First-principles data

r²SCAN+rVV10 predicts that the reaction [C2H5O]* + HfI4 → I* + [C2H5O]HfI3 at a full inhibitor layer of ethanol (bound by EtOH → C2H5O* + ½ H2; 5.7 per nm²) on bare Ru(0001) (1.57 nm² cell) (remark: not checked against measurements) has a reaction energy (from the separated reactants to the adsorbed products) of -1.63 eV.